Computed values

DFT (r2SCAN) gives an O atom (bonded to 1 In, 1 Ga and 1 Zn; 2.81 Å from the defect) at an O vacancy (charge 0; the missing O was bonded to 1 In and 2 Ga; nearest metals Ga at 1.6 Å, In at 1.7 Å, Ga at 2.5 Å, Zn at 3.0 Å and Ga at 3.5 Å) in amorphous InGaZnO4 of low density (5.53 g/cm³) (remark: not checked against measurements; a learned potential made the glass; with the core hole its sign may differ) a ΔE$_B$(O 1s, initial state) with respect to the pristine-film O average of -0.46 eV and a defect-induced initial-state shift in the O 1s binding energy of the same atom of -0.16 eV.